DFT results

formula; symmetry; case; theory; remark; total energy with respect to the ferromagnetically initialized calculation [meV per Cr atom]
tetragonal Pt5CrP; P4/mmm; AFM stacking of FM (110) layers; r²SCAN-L; doubtful: it includes the strain energy of another functional's geometry; 57.20